Simulation summary

When InSn₂Se₄ (I-42d) is calculated with r2SCAN, the electronic DOS in a window of about ±0.4 eV centered on the Fermi energy is 0.263 states/eV per atom.
We ran PBEsol+DMFT on a neutral Ni antisite on the Mg site (Ni_Mg) in MgNi₄P₂ (P4₂/mnm) (28-atom cell) and found that its largest lasting magnetic moment of any d shell in the paramagnetic regime is 0.104 Bohr magnetons and its maximum short-time (τ = 0) d-shell moment is 1.003 Bohr magnetons.
We ran BEEF-vdW on the (010) face of Sr₃In₄Ge₂ (C2/m) (6.9 Å film) (remark: doubtful: it includes the strain energy of another functional's geometry) and found that its γ_surf is 0.63 J m-2.
We ran SOGGA on Pd on the Ni site (Pd_Ni) in ZrNi₄In (F-43m) (1 in 16) and found that its substitutional energy is -0.07 eV.
We ran r2SCAN on the (100) surface of Ta2Mo (C2/m) (8.0 Å film) and found that its γ_surf is 3.15 J m-2.
We ran PBEsol on a neutral Mg-on-Sc antisite in SrMg2ScAu4 (R-3m) (32-atom cell) and found that its average outward breathing displacement of the defect's nearest neighbours is -0.023 angstrom and its largest host-atom relaxation distance is 0.058 angstrom.
When SrCu₂AsSb (P4/nmm) is calculated with TASK, the electronic DOS in a window of about ±0.4 eV centered on the Fermi energy is 0.327 states/eV per atom.
We ran HSE06 on a (001)-oriented film of calcium peroxide (about 14 Å thick, with Mg for the outermost Ca) and found that its electron affinity χ is 2.48 eV.